Calculated properties

| Crystal | Space group | Case | Functional | Remark | Result |
|---|---|---|---|---|---|
| a-InGaZnO (In:Ga:Zn = 3:2:1) | - | O atom (bonded to 2 In and 1 Ga; 2.18 Å from the defect) at interstitial H (charge -1; as a hydroxyl; nearest metals Ga at 2.5 Å, In at 2.6 Å, Zn at 2.6 Å, Zn at 3.0 Å and In at 3.1 Å) | LAK on r²SCAN geometries | such values missed their lab check; a learned potential made the glass; it may ionize in a larger cell; metals trap two of the electrons, and in HSE06 such forms are almost never as stable as charge +1; includes a lasting rearrangement of the glass | ¹⁷O quadrupole coupling C_Q (eQV_zz/h) 4.46 MHz |
| a-InGaZnO (In:Ga:Zn = 3:1:1) | - | O atom (neighbours Ga at 1.85 Å (which has 3 O), Ga at 1.89 Å (4 O), In at 2.24 Å (4 O); 2.6 Å from the defect) at an O vacancy with one H 3.0 Å away (charge 0; as H on metal; the missing O was bonded to 2 In, 1 Ga and 1 Zn; the metals nearest to the vacant site are In at 2.0 Å, In at 2.1 Å, In at 2.5 Å, Zn at 2.6 Å and Ga at 3.2 Å) | r2SCAN | not checked against measurements; a learned potential made the glass; this form is never the stable one in HSE06 | ¹⁷O Fermi contact term -50.8 MHz; principal value of A(¹⁷O) with the smallest magnitude -41.7 MHz; ¹⁷O hyperfine principal value (intermediate in magnitude) -42.4 MHz; largest-magnitude principal component of the oxygen-17 hyperfine interaction -68.2 MHz |
| germanium | - | Nb$_{\mathrm{Ge}}$ defect, charge 0, spin moment 1 μ$_{B}$, Nb off-site after relaxation, vacancy–interstitial-like geometry, n$_{def}$ = 1×10^20 cm^-3 | r²SCAN + T-matrix and Boltzmann transport | this method missed its lab check; leaves out scattering by the defect's spin or reorientation; rough, as its electronic state depends on the k-points | average defect scattering rate of 0.5 THz phonons from mass contrast alone 0.00086 ns⁻¹; average defect scattering rate of 1 THz phonons from mass contrast alone 0.016 ns⁻¹; average defect scattering rate of 1.5 THz phonons from mass contrast alone 0.13 ns⁻¹; average defect scattering rate of 2 THz phonons from mass contrast alone 1.2 ns⁻¹; average defect scattering rate of 3 THz phonons from mass contrast alone 2.1 ns⁻¹; average defect scattering rate of 4 THz phonons from mass contrast alone 0.80 ns⁻¹ |
| extra Rh atom in OSG (SiCOH) in which one quarter of the bridges are CH$_{2}$ | - | cell average, taking the minimum-energy configuration from each cell | PBEsol on r²SCAN geometries | not checked against measurements; the glass is a bond-switching model; this method may prefer other sites | E(+1/+2) - E$_{VBM}$ 0.10 eV; E(0/+1) - E$_{VBM}$ 1.49 eV |
| reaction Hf(CH3O)(MeCp)2(NH2)* → Hf(CH3O)(MeCp)2(NH)* + H* on Hf/N-terminated HfN(100) | - | - | rev-vdW-DF2 | - | nitrogen-hydrogen distance in the activated complex (bond being broken) 1.49 angstrom; ν‡ (magnitude of the imaginary frequency, fixed slab) 1141 cm-1; q$_{ads}$(TS), net Bader charge -0.69 e; zero-point vibrational energy correction to the forward reaction barrier -0.17 eV |
| Si(100)-(2×1), with one Br on each dimer atom | - | one impact of a neutral 75 eV Ar atom, incident along the normal, aimed at a point 0.1 Å from the highest Si atom, on a line that passes 0.77 Å from Br 2.1 Å above the top and 0.10 Å from Si at the top, slab at 0 K, depths below the host's highest atom, negative above it | r²SCAN molecular dynamics | the total energy wasn't well conserved; one trajectory, not a mean | instantaneous slab kinetic energy (t = 0.7 fs) 0.00 eV; instantaneous slab kinetic energy (t = 4.1 fs) 0.00 eV; instantaneous slab kinetic energy (t = 7.5 fs) 0.00 eV; instantaneous slab kinetic energy (t = 11 fs) 0.05 eV; instantaneous slab kinetic energy (t = 14.7 fs) 1.46 eV; instantaneous slab kinetic energy (t = 17.4 fs) 10.76 eV |
| ferroelectric strontium bismuth tantalum oxide | - | Co$_{\mathrm{i}}$ defect | r²SCAN with HSE06 band edges | a lower state may be missing; a further charge may be stable | highest thermodynamically stable charge state 5 e |
| boron nitride | - | B primary knock-on atom (PKA), hexagonal BN structure, atom with 3 N neighbours, 192 atoms at 0 K, lattice from r2SCAN+rVV10, recoil direction [-0.54 -0.46 1 0.4] (43° from a bond), passing 0.8 Å from the B atom 5.0 Å along the path | r²SCAN molecular dynamics | not checked against measurements; from the kinematics of one head-on collision with a free atom | minimum xenon ion kinetic energy to reach the recoil threshold for any stable defect 111 eV; minimum electron kinetic energy to reach the recoil threshold for any residual lattice damage 135 keV |
| (110) surface of NiF$_{2}$ | - | reaction NiBr2* → Ni vacancy + NiBr2(g) at a top Ni atom (originally bonded to 5 F), surface area of 1.20 nm² per cell | RPBE//r²SCAN+rVV10 | not checked against measurements | etch product desorption energy 1.43 eV |
| the gas-phase dissociative electron attachment e⁻ + SnCl4(OH2) → SnCl3(OH2) + Cl⁻ | - | - | CCSD(T)//ωB97X-D3(BJ) | not checked against measurements | thermochemical threshold E$_{th}$(0 K) -0.02 eV |
| zinc telluride | - | H$_{\mathrm{i}}$ defect, total spin moment of 1 μB in the 0 charge state and 0 μB in the -1 charge state | HSE06 + one-dimensional multiphonon theory | one charge is never the lowest (negative U); one vibration describes it poorly; from an extrapolated curve; other routes probably dominate; such values missed their lab check badly, and real capture can be far faster | direct NMP hole capture cross section, 300 K, charge state -1 2.7e-15 cm²; direct NMP hole capture cross section, 150 K, charge state -1 2.6e-16 cm²; direct NMP hole capture cross section, 450 K, charge state -1 4.8e-15 cm²; C$_{p}$ (300 K, direct multiphonon capture, defect charge q = -1 before capture) 3.6e-08 cm³/s; activation energy of the hole capture cross section near 300 K for charge state -1 0.05 eV |
| 3R-moly disulfide | - | Ir$_{\mathrm{Mo}}$ defect | DD-RSH-CAM | a charge may not be stable | minimum stable charge q$_{min}$ -2 e |
| gold | #225 | Cr solute | optB86b-vdW on r²SCAN geometries | the same calculation in r2SCAN missed its lab check on differences between solutes | equilibrium activation enthalpy of vacancy-assisted diffusion, with its most stable site as the zero of energy 1.52 eV |
| a-InGaZnO (In:Ga:Zn = 3:1:2) | - | O atom (of a hydroxyl; neighbours Zn at 1.88 Å (which has 4 O), Zn at 1.97 Å (5 O); H at 0.972 Å; 0.97 Å from the defect) at interstitial H (charge +1; as a hydroxyl; nearest metals Zn at 2.3 Å, Zn at 2.5 Å, Zn at 2.8 Å, Ga at 3.1 Å and Zn at 3.1 Å), spectrum broadened by 1 eV, photon energies calibrated using the experimental ZnO peak | r²SCAN with half a core hole | such values missed their lab check; a learned potential made the glass | leading-edge position of the O K-edge XAS at σ$_{abs}$ = 0.25 Mb 533.71 eV; centroid energy of the O K-edge absorption spectrum between 528 and 548 eV 540.17 eV; O K-edge XANES peak energy (peak 1 of 3) 537.5 eV; E$_{peak}$ (O K-edge XAS, 2nd of 3 peaks) 541.8 eV; energy of the 3rd of 3 peaks in the O K-edge XAS spectrum 547.0 eV |
| gas-phase reaction WH$_{2}$Cl$_{3}$ + H$_{2}$ → WH$_{3}$Cl$_{2}$ + HCl | - | - | r²SCAN-D4//ωB97X-D3(BJ) | the same calculation in ωB97M-V missed its lab check on activation energies; the saddle lies below the separated products; a structure keeps a stray imaginary mode; strong spin-orbit coupling is left out | ΔH‡(298 K) relative to separated reactants on the doublet surface 86.7 kJ/mol |
| metal-insulator-metal stack (amorphous Al$_{2}$O$_{3}$, TiN(001) electrodes, O excess of 5.2 atoms/nm²) | - | Ti atom (bonded to 5 N at 2.05 to 2.16 Å; 2.2 Å from the defect's centre; 4.3 Å into the electrode from the electrode's other outer plane) at an N vacancy (4.3 Å into the electrode from the electrode's outer plane) in a stack | r²SCAN ΔSCF | atoms' shifts narrowly missed their lab check; one small model of the interface; the stack has a lower, rebuilt form | Ti 2p core-level shift (CLS) referenced to the same atom in the defect-free cell -0.31 eV |
| low-density a-InGaZnO$_{4}$ (5.53 g/cm³) with interstitial O | - | relative to (1/2)O$_{2}$ with E$_{F}$ at the CB minimum, site whose relaxed q = 0 state is a peroxy group, bonds in Å: first O to Ga 1.87 and Zn 1.95, second O to Zn 1.96 and 2.19 | HSE06 | a learned potential made the glass; not checked against measurements, and a related check on crystals missed; a single hole may be bound too weakly; one site in one model | formation energy of the defect in the -1 charge state -0.39 eV |
| Si/Ti-terminated C54-TiSi$_{2}$(131) with one Si atom 0.5 Å below the surface replaced by S | - | lattice parameters a < b < c | BEEF-vdW on rescaled rev-vdW-DF2 geometries | the same calculation in rev-vdW-DF2 missed its lab check on pure metals; run without spin, though it may be magnetic | energy to replace one silicon atom with sulfur, using gaseous H$_{2}$S minus H$_{2}$ as the source and solid silicon as the sink -0.67 eV; solute segregation energy (zero at the corresponding site 4.6 Å deep, negative where this site is more stable) -0.64 eV |
| monoclinic ZrO2 | P21/c | Cu on Zr's site, net spin 3 μB at charge +2 and 2 μB at charge +1 | HISS | the same atoms are lower as another defect; the spin is unsure; the host also self-traps holes; from an extrapolated curve; such barriers missed their lab check, and real ones can be far lower | classical barrier to hole trapping by the defect in charge state +1, from configuration-coordinate curves 0.06 eV; Marcus hole-capture barrier, q = +1 0.07 eV |
| InAlP2 | P-4m2 | Sr on Al's site | HSE06 | not checked against measurements | E(−1/0) - E$_{VBM}$ 0.35 eV; E$_{CBM}$ - E(−1/0) 1.92 eV |
| bare TiN(100) | - | surface N atom (bonded to 5 Ti, and to Si of the adsorbate; 0.2 Å above the adsorbate-free surface's top heavy atom) beside the adsorbed product of the step Si2H6 → SiH3* + SiH3*, coverage 0.86 per nm² | r²SCAN+rVV10 | the product may have lower forms | minimum N–Ti bond length 2.23 angstrom; longest N-Ti bond distance 2.27 angstrom; d(N–Si_ads) 1.72 angstrom |
| 3C-carborundum | - | Ir$_{\mathrm{Si}}$ defect, charge state +1 | r²SCAN + T-matrix | not checked against measurements; the defect's scattering is probably a little low; a charged defect's resonance can depend on the cell's size | lowest resonance frequency in phonon scattering from the phase shifts, including broad resonances 3.5 THz |
| a-GaZnO (Ga:Zn = 1:2) | - | O atom (neighbours Ga at 1.86 Å (which has 4 O), Zn at 1.93 Å (4 O), Zn at 2.10 Å (4 O), Ga at 2.14 Å (3 O); 2.77 Å from the defect) at an O vacancy holding one H (charge -1; as H on metal; the missing O was bonded to 3 Ga; nearest metals Ga at 1.5 Å, Ga at 1.9 Å, Ga at 2.0 Å, Zn at 2.5 Å and Zn at 3.4 Å) | r2SCAN | such values missed their lab check; a learned potential made the glass; it may ionize in a larger cell; metals trap two of the electrons, and in HSE06 such forms are almost never as stable as charge +1 | ¹⁷O quadrupole coupling C_Q (eQV_zz/h) -2.43 MHz; asymmetry parameter η of the electric field gradient tensor 0.55 |
| niobium subnitride | #162 | vacancy-mediated migration of Ga, replacing niobium, with a niobium-site vacancy as its partner | RPBE on r²SCAN geometries | not checked against measurements; activation energies built on it missed their lab check | barrier to migration parallel to the (001) plane 3.04 eV; upper bound on the 3D migration barrier 3.44 eV; highest saddle-point energy for solute jumps, relative to the most stable solute–vacancy pair 0.50 eV |